1. orthorhombic dinickel silicide in Pnma, vacancy-mediated Hf diffusion, Ni-substitutional, in a pair with V_Ni, axes chosen so that c > a > b: PBEsol on r2SCAN geometries (remark: not checked against measurements; activation energies built on it missed their lab check) migration barrier Em (∥ [100]) 1.93 eV, upper estimate of the hopping barrier for two-dimensional migration within the (001) plane 1.98 eV, upper bound on the 3D migration barrier 2.14 eV, energy of the highest solute–vacancy exchange transition state above the lowest-energy solute–vacancy pair 1.87 eV
2. amorphous multicomponent oxide with In, Ga and Zn cations in a mole ratio of 1:3:6, O atom (bonded to 2 In and 1 Zn; to 2 In and 2 Zn without the defect; 1.97 Å from the defect) at an O vacancy (charge +2; the missing O was bonded to 3 In and 1 Zn; nearest metals Zn at 2.4 Å, In at 2.4 Å, In at 2.5 Å, In at 2.7 Å and In at 2.9 Å): LAK on r2SCAN geometries (remark: such values missed their lab check; a learned potential made the glass; includes a lasting rearrangement of the glass) ¹⁷O NMR quadrupolar coupling parameter C_Q 3.39 MHz
3. zinc-blende aluminum phosphide in F-43m, Re substituting for Al (ReAl): DD-RSH-CAM highest stable charge state 2 e
4. alpha-quartz silica in P3₂21, B–Cu defect pair (B_Si–Cuᵢ), total magnetic moment 1 μB for q = -1 and 0 μB for q = -2, metastable configuration at q = -2: HISS (remark: one charge is never the lowest (negative U); such values missed their lab check) E_abs for electron photoemission to the conduction band from q = -2 (vertical) 3.18 eV, vertical luminescence energy for valence-band hole capture, initial defect charge -2 5.80 eV